{"compound": "Ni8Ag2Cu2SnSb3", "space_group": "I4/mmm", "method": "DFT (LDA)", "remark": "doubtful: the cell and its end members may not have kept one structure", "ΔH_mix relative to Ni4AgCuSn2 (P4/mmm) and Ni4AgCuSb2 (P4/mmm) [meV atom⁻¹]": 0.455}
{"compound": "Ni4AgCuSnSb", "space_group": "I-4m2", "method": "BLYP", "remark": "doubtful: it includes the strain energy of another functional's geometry", "ΔH_mix relative to Ni4AgCuSn2 (P4/mmm) and Ni4AgCuSb2 (P4/mmm) [meV atom⁻¹]": -5.811}